Crystal & Symmetry & Case & Method & Reciprocal of the direction-averaged inverse hole effective mass [m0] & Strain energy per atom [meV atom⁻¹] & Mean biaxial stress (tension positive) [GPa] \\
\hline
MgCd2ZnTe4 & R3m & -0.75% biaxial strain in the (0001) plane & GGA-PBEsol & 0.225 & 0.954 & -0.558 \\